With PBEsol, we obtain for hexagonal molybdic oxide (P6_3, hexagonal) ((10-10) in-plane biaxial strain of -2.4%) a strain energy of 8.340 meV per atom and an average in-plane stress (tensile positive) of -4.708 GPa.
Calculations on Cd2Zn3S2Se3 (Imm2) (+1% biaxial strain in the (001) plane) with PBEsol yield a strain energy of 0.926 meV per atom and an average in-plane stress (tensile positive) of 0.635 GPa.
With MACE-MPA-0 (machine-learned potential), we obtain for InAl4P4As (R3m) (-2% uniaxial strain along [1-100]) a strain energy of 3.024 meV per atom and an axial stress under uniaxial loading (tensile positive) of -2.139 GPa.
Calculations on LaBi2O4Br (P4/mmm) (+1.6% uniaxial strain along [100]) with vdW-DF3-opt1 yield a strain energy of 1.636 meV per atom and an axial stress under uniaxial loading (tensile positive) of 1.822 GPa.